[DFT (r2SCAN)] Cd4Be3Si3O12Se [P-43n]: high-frequency dielectric constant = 3.26, ε_0 − ε_∞ = 4.44, real part of the refractive index = 1.80, birefringence Δn = 0.000, sub-bandgap reflectance = 0.082, clamped-ion polarisability = 31.6 Å³ per formula unit
[r2SCAN+SOC] monoclinic Ag2BaS2Se2Sn [C2, #5] (remark: The undoped crystal's own electrons and holes change the coefficient by 10 μV/K or more up to 10¹⁸ per cm³ at 900 K, and the second set's often at heavier doping and lower temperature too. Those values hang on the gap, and on giving electrons and holes the same relaxation time. r2SCAN usually makes a gap too narrow. HSE06 gives these bands a gap of 1.10 eV): carrier concentration n = p in the undoped material at 300 K = 6.1e+13 per cm³, carrier concentration n = p in the undoped material at 600 K = 5.6e+16 per cm³, carrier concentration n = p in the undoped material at 900 K = 7.8e+17 per cm³
[DFT (r2SCAN)] half-Heusler BiNiTm, evaluated at temperature T = 300 K: median phonon MFP for thermal transport = 41 nm, v_median of heat-carrying phonons = 2.1 km s⁻¹, median lifetime of heat-carrying phonons = 18 ps
[r2SCAN+SOC] monoclinic Cu2HgSe2SnTe2 [C2, #5] (remark: The undoped crystal's own electrons and holes change the coefficient by 10 μV/K or more up to 10¹⁹ per cm³ at 300 K, up to 10²⁰ at 600 K and up to 10²⁰ at 900 K, and the second set's often at heavier doping and lower temperature too. Those values, of which some even have their sign reversed, hang on the overlap, and on giving electrons and holes the same relaxation time. r2SCAN can close a real gap. HSE06 gives these bands a gap of 0.27 eV): S (undoped, τ ∝ 1/DOS, 300 K) = -100 μV/K, S (undoped, τ ∝ 1/DOS, 600 K) = -94 μV/K, S (undoped, τ ∝ 1/DOS, 900 K) = -86 μV/K
[DFT (r2SCAN)] hexagonal Ru3W [P63/mmc, #194]: Drude plasma frequency = 5.7 eV, v_F,rms = 0.39 ×10⁶ m/s, ω_log = 18 meV, root-mean-square phonon energy ħω_2 weighted by electron–phonon coupling = 19 meV, Eliashberg function moment 2∫ω α²F(ω) dω = 330 meV², energy below which phonons contribute 50% of the EPC constant λ = 18 meV
[DFT (r2SCAN)] tetragonal CaFSe2Y [P4/nmm, #129]: phonon contribution to the Helmholtz free energy (T = 50 K) = 30 meV/atom, phonon contribution to the Helmholtz free energy (T = 100 K) = 26 meV/atom, phonon contribution to the Helmholtz free energy (T = 200 K) = 6 meV/atom, phonon contribution to the Helmholtz free energy (T = 298 K) = -24 meV/atom, phonon contribution to the Helmholtz free energy (T = 600 K) = -161 meV/atom, phonon contribution to the Helmholtz free energy (T = 1000 K) = -402 meV/atom
[DFT (r2SCAN)] tetragonal Al4BaF4O16Sr11 [P422, #89]: per-axis rms displacement of Ba atoms from equilibrium at 298 K = 0.079 Å, per-axis rms displacement of Sr atoms from equilibrium at 298 K = 0.084 Å, per-axis rms displacement of Al atoms from equilibrium at 298 K = 0.066 Å, per-axis rms displacement of O atoms from equilibrium at 298 K = 0.098 Å, per-axis rms displacement of F atoms from equilibrium at 298 K = 0.106 Å
[r2SCAN and r2SCAN+rVV10] monoclinic Ba2Hf3Se8 [C2/m, #12]: high-frequency dielectric constant = 6.60, ε_0 − ε_∞ = 12.7, real part of the refractive index = 2.57, birefringence Δn = 0.352, sub-bandgap reflectance = 0.193, clamped-ion polarisability = 61.3 Å³ per formula unit
[r2SCAN+rVV10] Cs3TaSe4 [Pnma]: mass-specific isochoric heat capacity at 298 K = 0.216 J/g·K
[DFT (r2SCAN)] moganite (silicon dioxide), evaluated at temperature T = 600 K: lattice thermal conductivity κ_L = 3.2 W m⁻¹ K⁻¹, lattice thermal conductivity without isotope scattering = 3.2 W m⁻¹ K⁻¹, lattice contribution to the thermal conductivity with 100 nm grains = 2.9 W m⁻¹ K⁻¹, phononic thermal diffusivity = 1.2 mm²/s, heat capacity at constant volume (C_v) = 2.72 MJ/(m³ K), heat-capacity-weighted anharmonic linewidth (% of frequency) = 4.2
[DFT (r2SCAN)] monoclinic Al2Cu2S3Se [C2, #5]: average frequency weighted by the Cu partial VDOS = 114 cm⁻¹, average frequency weighted by the Al partial VDOS = 323 cm⁻¹, average frequency weighted by the Se partial VDOS = 166 cm⁻¹, average frequency weighted by the S partial VDOS = 280 cm⁻¹
[r2SCAN+rVV10] orthorhombic AgRbSe4 [P212121, #19], evaluated at temperature T = 300 K: third-order anharmonic force in classically sampled thermal configurations as a percent of the harmonic force = 26, 4ph percentage of the scattering rate of heat-carrying modes = 10, Wigner coherence term as a percentage of total κ_L = 27
[DFT (r2SCAN)] PbAs2O6 [P-31m]: E_hull = 0.0 meV/atom, E_coh per atom = 4.24 eV per atom, D_calc = 6.57 g/cc, SOC-corrected formation energy = -1.351 eV per atom [observed: density = 6.42 g/cm³ (288 K)]
[DFT (r2SCAN)] diopside (CaMgSi2O6) [C2/c], at 300 K: 50% thermal conductivity accumulation frequency at 100 nm grain size = 135 cm⁻¹, 90% thermal conductivity accumulation frequency at 100 nm grain size = 380 cm⁻¹
[DFT (r2SCAN)] monoclinic P5Sc [P21/m, #11]: average ħω_LO = 31 meV
[HSE06+SOC] tetragonal AgCl3Cs [I4/mmm, #139], conduction electrons: absolute Seebeck coefficient S(T = 300 K) at doping level N = 1e+18 cm⁻³ = -5 μV/K, absolute Seebeck coefficient S(T = 300 K) at doping level N = 1e+19 cm⁻³ = -5 μV/K, absolute Seebeck coefficient S(T = 300 K) at doping level N = 1e+20 cm⁻³ = -5 μV/K, absolute Seebeck coefficient S(T = 300 K) at doping level N = 1e+21 cm⁻³ = -9 μV/K